Simulation summary

PbThF6 (P2/c, no. 13) / r2SCAN+rVV10 shifted to the HSE06 gap / real part of the refractive index for E ∥ b at 589 nm: 1.68 / refractive index at 589 nm at 41° to the c axis: 1.68 / principal refractive index at 589 nm (10° from a): 1.70
Mg2TiSiN4 (Pmn21) / r2SCAN shifted to the HSE06 gap / refractive index at 589 nm for light polarized along a: 2.29 / real part of the refractive index for E ∥ b at 589 nm: 2.22 / real part of the refractive index for E ∥ c at 589 nm: 2.33
Na3Dy2SbTe6 (C2/m, no. 12) / r2SCAN+rVV10 shifted to the HSE06 gap / RI (λ = 589 nm, ⊥ ab plane): 3.18 / real part of the refractive index for E ∥ b at 589 nm: 3.74 / refractive index at 589 nm for light polarized along a: 3.77
Ba2GdMoO6 (C2/m, no. 12) / r2SCAN+U shifted to the HSE06 gap / index of refraction at 589 nm along a principal axis tilted 4° from b: 2.30 / refractive index at 589 nm at 24° to the c axis: 2.30 / principal refractive index at 589 nm (20° from a): 2.35
FrBiSe2 (R-3m, no. 166) / r2SCAN shifted to the HSE06 gap+SOC / RI at 589 nm (polarization ⊥ c): 3.95 / real part of the refractive index for E ∥ c at 589 nm: 3.42
C6H18Mn2O16 (P-1, no. 2) / r2SCAN+U+rVV10 shifted to the HSE06 gap / principal refractive index at 589 nm (22° from a): 1.52 / index of refraction at 589 nm along a principal axis tilted 37° from b: 1.59 / refractive index at 589 nm at 17° to the c axis: 1.67
Cr2PaNpO8 (C2, no. 5) / r2SCAN+U shifted to the HSE06 gap / real part of the refractive index for E ∥ b at 589 nm: 2.25 / refractive index at 589 nm at 22° to the c axis: 2.28 / principal refractive index at 589 nm (16° from a): 2.54
RbK2CoO4 (I-42m, no. 121) / r2SCAN+U shifted to the HSE06 gap / RI at 589 nm (polarization ⊥ c): 2.26 / real part of the refractive index for E ∥ c at 589 nm: 1.87
K2LiPaTe4 (P2/m, no. 10) / r2SCAN+rVV10 shifted to the HSE06 gap / real part of the refractive index for E ∥ b at 589 nm: 2.54 / refractive index at 589 nm at 37° to the c axis: 2.73 / principal refractive index at 589 nm (19° from a): 3.42
Ba5Y8Co4O21 (I4/m, no. 87) / r2SCAN+U shifted to the HSE06 gap / RI at 589 nm (polarization ⊥ c): 2.07 / real part of the refractive index for E ∥ c at 589 nm: 2.03
CaFe3Si4O12 (C2) / r2SCAN+U shifted to the HSE06 gap / principal refractive index at 589 nm (18° from a): 1.76 / real part of the refractive index for E ∥ b at 589 nm: 1.77 / refractive index at 589 nm at 34° to the c axis: 1.79
CsK2BS3 (Pmmn, no. 59) / r2SCAN+rVV10 shifted to the HSE06 gap / refractive index at 589 nm for light polarized along a: 1.93 / real part of the refractive index for E ∥ b at 589 nm: 1.75 / real part of the refractive index for E ∥ c at 589 nm: 1.96
CsCo2PuCl8 (R32, no. 155) / r2SCAN+U+rVV10 shifted to the HSE06 gap / RI at 589 nm (polarization ⊥ c): 1.71 / real part of the refractive index for E ∥ c at 589 nm: 1.75
Li3TbSc2Se6 (C2/m, no. 12) / r2SCAN shifted to the HSE06 gap / RI (λ = 589 nm, ⊥ ab plane): 2.64 / real part of the refractive index for E ∥ b at 589 nm: 2.87 / refractive index at 589 nm for light polarized along a: 2.87
NdP5O14 (P21/c) / r2SCAN shifted to the HSE06 gap / refractive index at 589 nm at 33° to the c axis: 1.61 / principal refractive index at 589 nm (32° from a): 1.61 / real part of the refractive index for E ∥ b at 589 nm: 1.63; vs experimental value: refractive index = 1.62 (single crystal)
Rb3NbF6 (P-1) / r2SCAN shifted to the HSE06 gap / index of refraction at 589 nm along a principal axis tilted 42° from b: 1.47 / refractive index at 589 nm at 32° to the c axis: 1.48 / principal refractive index at 589 nm (8° from a): 1.49